Calculated properties

orthorhombic barium chloride [Pnma]; r2SCAN+rVV10; band gap pressure coefficient: -48.7 meV/GPa; calculated dE_g/d ln V: 1.76 eV; calculated logarithmic volume derivative of the minimum direct bandgap: 1.76 eV; bulk modulus of elasticity: 36.2 GPa; vs measured: bulk modulus = 47.2 GPa